DFT results

Crystal & Symmetry & Case & Method & Result \\
\hline
Ti2TaPb & P4/mmm, no. 123 & - & DFT-r2SCAN & Debye temperature from elastic constants 299.2 K \\
Ga3AlAs2Sb2 & Pmm2, no. 25 & (100) plane strained biaxially by +0.8% & DFT-HSE06 & lattice constant a 4.169 Å; cell length b 4.220 Å; c-axis lattice parameter 11.92 Å; calculated density 4.985 g/cm3; average nearest-neighbor distance 2.541 Å; shortest Al nearest-neighbour distance 2.503 Å \\